Calculated properties

crystal & system & functional & remark & pre-reaction coadsorption energy of the two molecules (negative values indicate binding) [eV] & E$_{rxn}$ (non-interacting products minus non-interacting reactants) [eV] & reaction energy ΔE at the most favourable site found (isolated reactants to isolated products) [eV] & reaction energy from separated reactants to adsorbed products [eV] \\
\hline
noncrystalline SiO$_{2}$ with a mixed termination of Me3SiO (2.1 per nm²) and OH (2.1 per nm²) & etch step (*O)3Si(OH) + HF(g) + HF(g) → (*O)2SiF(OH) + *OH + HF(g) (HF breaking the Si-O back bond, with a second HF as the proton's relay), Si site with initial Si-O bond lengths of 1.60, 1.61, 1.62 and 1.65 Å, cleavage of the 1.60 Å bond, 1.45 nm² surface cell & HSE06-D3(BJ)//r²SCAN+rVV10 & not checked against measurements; one patch of a glass that a learned potential made; one site of one small amorphous model & -1.01 & 0.58 & -0.87 & 0.18 \\